{"compound": "AgAu18Al17S36", "space_group": "P-3m1, No. 164", "method": "B3LYP", "remark": "the magnetic order is undecided", "magnetic moment [μB/atom]": 0.0}
{"compound": "KSrHfTaN4", "space_group": "P4/nmm", "method": "r2SCAN", "mean surface energy of the equilibrium shape [J/m²]": 0.51, "share of the equilibrium shape on its main form of face [%]": 71, "flatness of the equilibrium shape": 4.76, "elongation of the equilibrium shape": 1, "sphericity of the equilibrium shape": 0.61, "formation energy of a 5 nm particle [eV per atom]": -1.214}
{"compound": "Fe5Co4Ge", "space_group": "Cmmm, No. 65", "method": "r2SCAN", "largest atomic moment [μB]": 3.04, "magnetisation [T]": 2.11, "size of the spin polarisation at Fermi level [%]": 4, "lead of parallel spins over the best other order [meV per magnetic atom]": 176}
{"compound": "D019 yttrium trialuminide", "system": "elements: metals", "method": "r2SCAN", "energy of the cheapest swap of two unlike atoms [eV]": 3.42}